Simulation summary

r2SCAN+U gives monoclinic CoMn(PO₄)₂ (P2₁/m) a maximum phonon frequency of 1204 1/cm, a zone-center wavenumber ν_LO of the highest longitudinal mode of 1196 1/cm, a phonon band centre of 490 1/cm, a θ_D (from mean phonon frequency) of 940 K, a widest gap in the phonon density of states of 189 1/cm and a zero-point vibrational energy of 91.2 meV/atom.

r²SCAN predicts that Ru2TiGe (Fm-3m) (remark: may be too low, without LO-TO splitting) has a maximum phonon frequency of 364 1/cm.